Simulation summary

rev-vdW-DF2//r²SCAN+rVV10 predicts that the reaction hexyne → C6H10(CH3)* (in which the surface's Si-C bond parts, with what it took from the surface in brackets; hexyne = 3-hexyne) on methylated amorphous SiO2 (a model of SiOCH), with 2.8 Si-CH3 and 1.4 OH per nm² (1.45 nm² cell) (remark: not checked against measurements; one patch of a glass that a learned potential made; the slab may have a lower form) has an E(adsorbed products) − E(separated reactants) of -0.39 eV. r²SCAN on r²SCAN+rVV10 geometries gives a surface Zn atom (bonded to 3 O, and to N of the adsorbate; 1.6 Å below the adsorbate-free surface's top heavy atom) beside intact adsorbed NH3 on bare amorphous InGaZnO4 (coverage 0.86 per nm²) (remark: one small patch, and a learned potential made the glass) a ground-state Bader charge of Zn of 1.28 e and a Bader charge of Zn with the core hole (hole charge included) of 1.88 e.